Formula; Symmetry; Case; Method; Remark; Result; experiment
SnTe₅; -; 2D slab; DFT (PBEsol); -; "mean distance to the nearest neighbour 2.938 Å; height between the outermost atoms 7.249 Å; lattice constant a 3.836 Å; lattice constant b 12.80 Å; mean distance from the Sn site to its 8 nearest neighbours 3.245 Å"; -
ScCu₃In₂O₆; No. 12; +2.4% biaxial strain parallel to (001), zero out-of-plane strain; DFT (PBEsol); -; "mean distance to the nearest neighbour 1.923 Å; shortest distance from Cu to its first shell of neighbours 1.831 Å; longest distance from Cu to its first shell of neighbours 1.840 Å"; -
lead selenide; -; 2D slab, biaxial strain ε∥ = +1%; DFT (PBEsol); -; "mean distance to the nearest neighbour 2.778 Å; height between the outermost atoms 2.824 Å; shortest distance from Pb to its first shell of neighbours 2.778 Å; longest distance from Pb to its first shell of neighbours 3.087 Å"; -
hexagonal-diamond Ge; P63/mmc; +1.5% shear strain between [1-100] and [0001]; DFT (PBE); -; "mean distance to the nearest neighbour 2.489 Å; shortest distance from Ge to its first shell of neighbours 2.488 Å; longest distance from Ge to its first shell of neighbours 2.508 Å"; -
Sr₃Bi₂O₈; No. 166; in the Sr₃V₂O₈ lattice; DFT (PBEsol); -; "mean distance to the nearest neighbour 2.019 Å; mean distance from the Bi site to its 4 nearest neighbours 1.935 Å"; -
Y₂PtPdBi₂; No. 160; applied [112̄0]–[11̄00] shear of +1.12%; DFT (PBEsol); -; "mean distance to the nearest neighbour 2.860 Å; shortest distance from Y to its first shell of neighbours 2.859 Å; longest distance from Y to its first shell of neighbours 2.887 Å"; -
rock-salt manganese sulfide; -; -; DFT (PBE); "not the ground state; doubtful"; "mean distance to the nearest neighbour 2.565 Å; lattice constant a 5.129 Å; mean distance from the Mn site to its 6 nearest neighbours 2.565 Å"; a = 5.18 Å (NaCl type)
HfTaNb₂C₄; No. 187; ε = -2.25% along [0001], all other strain components zero; DFT (PBE); -; "mean distance to the nearest neighbour 2.159 Å; shortest distance from Ta to its first shell of neighbours 2.161 Å; longest distance from Ta to its first shell of neighbours 2.164 Å"; -
Bi₂ScSbSe₂Te₄; -; 2D slab, biaxial strain ε∥ = +6%; DFT (PBE); -; "mean distance to the nearest neighbour 2.940 Å; height between the outermost atoms 6.780 Å; shortest distance from Sb to its first shell of neighbours 2.928 Å; longest distance from Sb to its first shell of neighbours 3.430 Å"; -
Cu₃ISn₂N; No. 160; in the Ni₃ISn₂N lattice; DFT (PBEsol); -; "mean distance to the nearest neighbour 2.137 Å; mean distance from the Cu site to its first shell of neighbours 1.911 Å"; -
AuAgZn₂; No. 225; in the AuCuZn₂ lattice; DFT (PBE); -; "mean distance to the nearest neighbour 2.676 Å; mean distance from the Ag site to its 8 nearest neighbours 2.676 Å"; -
W₂GeSi₃; No. 10; applied [001]–[010] shear of +2.25%; DFT (r2SCAN); -; "mean distance to the nearest neighbour 2.587 Å; shortest distance from Ge to its first shell of neighbours 2.637 Å; longest distance from Ge to its first shell of neighbours 2.726 Å"; -